DFT results

- CuTe5 in Cmmm: r2SCAN meta-GGA E_f 0.05 eV per atom
- PbHg3S2Se2 in No. 25, atomic ordering with Amm2 symmetry: GGA-PBEsol total energy with respect to the Fmm2-ordered phase 9.560 meV atom⁻¹, mh* (harmonic average over directions) 1.866 m_0
- Nb3Cr2 in No. 139: RPA@r2SCAN E_f 0.06 eV per atom
- IrPt2CoAl4 in No. 65: r2SCAN meta-GGA average DOS within approximately ±0.2 eV of the Fermi level 0.266 states/eV per atom
- La3Cd4 in No. 71: HSE06 hybrid DFT calculated electronic band gap 0.00 eV
- CrFe5Al2 in No. 139: GGA-PBEsol V/N 11.0 A^3/atom
- V2Se in No. 129, uniaxial strain ∥ [001]: +2.4%: HSEsol calculated electronic band gap 0.00 eV
- MnPd2Al4 in No. 166: BEEF-vdW average DOS within approximately ±0.2 eV of the Fermi level 0.599 states/eV per atom, spin polarisation in the vicinity of the Fermi level -62.62 %, largest local spin magnetic moment μ_spin 2.026 μB
- ordered CsLaTe0.5Se1.5 in No. 156, +3% biaxial strain parallel to (11-20): r2SCAN meta-GGA (remark: doubtful) electron band mass 0.63 m_0
- ordered AlP0.5As0.5 in No. 123: GGA-PBEsol bulk modulus B0 99 GPa
- C6H4S4 in P-1, at 4 GPa: HSE06+D3(BJ) calculated electronic band gap 2.19 eV
- β-SnS in No. 63, +1% biaxial strain parallel to (001): PET-OMAD-S (machine-learned potential) elastic strain energy 0.921 meV atom⁻¹, average of the two in-plane principal stresses (tension taken as positive) 0.623 GPa